Simulation summary

Compound & Space group & System & Method & Result \\
\hline
lead hexafluorosilicate & R-3 & (10-10)-plane biaxial strain: +0.5% & PBEsol & electron effective mass 0.87 m_e \\
Hf3ZrC2N2 & C2/m & +2.4% biaxial strain in the (001) plane & PBE & volume 12.7 Å³/atom \\
MgCdZnO$_{3}$ & P3m1 & ε$_{biax}$ = +1% in the (0001) plane, all other strains zero & revPBE+D3(BJ) & calculated band gap 0.22 eV \\
Ti$_{4}$Pt$_{3}$RuSi$_{8}$ & Pm & - & optB88-vdW & density of states within about 0.4 eV of the Fermi level 0.625 states/eV per atom \\